Calculated properties

Crystal, System, Functional, d_avg(Fe–C) [Å], d_avg(Fe–S) [Å], Average bridged Fe–Fe distance [Å], Intermolecular d_min(S···H) [Å], Intermolecular d_min(O···H) [Å], Intermolecular d_min(O···C) [Å]
solid Fe2(C4H8S2)(CO)6 (C4H8S2 has SMILES CCC([S-])C[S-]), "ordered model of a disordered molecular solid, P-1 symmetry, primitive-cell Z = 4", rev-vdW-DF2, 1.770, 2.249, 2.505, 2.73, 2.50, 3.14